crystal, symmetry, case, method, remark, result
monoclinic Ga9 La3 Mg2, C2/m, "neutral Mg_i defect, 28-atom simulation cell", r²SCAN, -, max. displacement of host atoms 2.117 Å
Y6ZnGeN8, P-42m, "neutral N vacancy (next to 1 Ge), 32-atom cell", r²SCAN, -, max. displacement of host atoms 0.075 Å
monoclinic Nd1 O4 Sc1, Cm, -, PBEsol+SOC, -, total magnetic moment per atom 0.5 μ_B/atom
AlMg2SbO6, R3, -, TASK, -, average electron effective mass 0.53 m₀
rhombohedral C1 N1 Ta1 Ti1(11-20) slab, R3m, 7.7 Å thick, GGA-PBEsol, doubtful, DOS near EF (about ±0.2 eV) 0.426 states/eV per atom
tetragonal Ga4 Ir3 Pd1 Y2, P-4m2, "neutral Pd_Ir defect (4-fold site), 30-atom simulation cell", HSE, -, DOS near EF (about ±0.4 eV) 0.467 states/eV per atom
CoPt3, R-3m, "(11-20) surface, 5.4 Å film", HSE12s, -, vacuum work function 5.1 eV
Pt1 Se6 Ta2, -, "neutral Pt_Se defect (site 2 of 3) in a sheet, 27-atom simulation cell", HSE, doubtful, vacuum work function 4.8 eV
FeGaGe, Fddd, -, r²SCAN, -, length of lattice vector a 4.809 Å; b-axis length 8.564 Å; unit-cell edge length c 16.61 Å; crystal density 7.696 g cm⁻³; nearest-neighbor distance averaged over all atoms 2.493 Å; minimum nearest-neighbour distance 2.456 Å
rhombohedral Pb8 S3 Se1 Te4, R-3m, "neutral Li_i defect, 32-atom supercell, elemental reference states", HSE, doubtful: it includes the strain energy of another functional's geometry, E_form -0.3 eV
trigonal Cd2 Hg1 S3(11-20) slab, P3m1, 8.3 Å thick, WC, -, CBM depth below vacuum 4.6 eV
L12 Pt3Sn, Pm-3m, "(311) surface, 3.6 Å film", DFT-LDA, doubtful: it includes the strain energy of another functional's geometry, surface energy per unit area 2.0 J/m2
tetragonal Cl5 Fr2 O1 Ta1(100) slab, I4mm, 3.5 Å thick, r2SCAN+D3(BJ)-ATM, doubtful: it includes the strain energy of another functional's geometry, surface energy per unit area 0.2 J/m2
ZnMoO4, P2/c, "Na substituting for Mo, 1 in 4", GGA-PBEsol, doubtful: the cell isn't fully relaxed, M_tot per cell 5 μ_B; highest spin moment of any atom 0.850 μ_B
WPd2, Immm, "(100) surface, 6.9 Å film", HSE, doubtful: it includes the strain energy of another functional's geometry, surface energy per unit area 2.5 J/m2
tetragonal Al2 In1 Rh8 Sc4 Tl1, I4/mmm, -, r²SCAN, -, DOS near EF (about ±0.4 eV) 0.271 states/eV per atom; enthalpy of mixing ΔH_mix from the P4/mmm end members Sc2Rh4InAl and Sc2Rh4TlAl 0.138 meV atom⁻¹
orthorhombic B2 Cr2 Ni1(010) slab, Immm, 10.8 Å thick, HSE, -, calculated bandgap 0.0 eV
tetragonal Ca1 Ir2 Ti2, I4/mmm, -, MACE-MPA-0 (machine-learned potential), -, compression modulus 116 GPa
orthorhombic Mg1 O4 Zn3, Cmcm, "Cu_Mg defect, sublattice concentration 1/4", GGA-PBEsol, -, M_tot per cell 1 μ_B; highest spin moment of any atom 0.562 μ_B
Rb2NaAs, P63/mmc, -, DFT-LDA, doubtful: it includes the strain energy of another functional's geometry, heat of formation -0.4 eV atom⁻¹
rhombohedral B2 Fe1 In1 O6, R-3, "Zn_In defect, sublattice concentration 1/4", vdW-DF, not the ground state, M_tot per cell 19 μ_B; highest spin moment of any atom 4.063 μ_B
tetragonal As1 Cd4 I1 Se2(100) slab, I-42m, 15.6 Å thick, HSE, -, calculated Eg (direct) 1.649 eV
rhombohedral Sc2 Zn2 Zr3(11-20) slab, R3m, 4.8 Å thick, GGA-PBEsol, -, surface energy per unit area 1.5 J/m2
YbRu2Ge2, I4/mmm, "(100) surface, 8.4 Å film", r2SCAN-L, -, vacuum work function 4.2 eV